Q: What does MACE-MPA-0 (machine-learned potential) give for trirutile zinc tantalate?
A: The C44 is 75.52 GPa, the ν<sub>VRH</sub> is 0.301, the v<sub>L</sub> (polycrystal) is 6.005 km/s, the polycrystalline transverse sound velocity is 3.206 km/s and the Debye temperature from elastic constants is 467.1 K.

Task: estimate the MACE-MPA-0 (machine-learned potential) result for tetragonal Al<sub>4</sub>Ga<sub>3</sub>SiSr<sub>2</sub> (P-4m2, no. 115).
Answer: C44 23.17 GPa, ν<sub>VRH</sub> 0.315, v<sub>L</sub> (polycrystal) 4.354 km/s, polycrystalline transverse sound velocity 2.265 km/s and Debye temperature from elastic constants 272.1 K